Computed values

According to PBEsol + transition-state theory with r2SCAN vibrations, the Si vacancy on Si-terminated C11b WSi2(101) (ideal cut, lowest-energy termination) (remark: the same calculation in r2SCAN missed its lab check on pure metals' adatoms; this ideal face wouldn't be stable in equilibrium; may not be converged with the cell's size) has a common logarithm of the surface mass-transport product δD (cm³/s) for diffusion along [010] in stoichiometric material at 100 °C of -52.2, a common logarithm of the surface mass-transport product δD (cm³/s) for diffusion along [010] in stoichiometric material at 300 °C of -37.0 and a common logarithm of the surface mass-transport product δD (cm³/s) for diffusion along [010] in stoichiometric material at 400 °C of -32.8.